Task: estimate the PBE result for ZnSiN2 (space group P3m1).
Answer: calculated electronic band gap 0.6 eV

Q: What does r2SCAN+rVV10 give for a nanosheet of Mo3S4SeTe (space group Cm, #8) (number of layers: 2)?
A: The calculated electronic band gap is 1.0 eV.

Q: What does r2SCAN give for a (10-10)-oriented hcp palladium surface (14.1 Å thin film)?
A: The calculated electronic band gap is 0.0 eV.
As measured, bulk Pd (Fm-3m) has a band gap of 0 eV (a metal, no gap).

Q: What does PBE give for the (001) surface of RuNiGeSi (space group P21/m) (6.5 Å film)?
A: The calculated electronic band gap is 0.0 eV.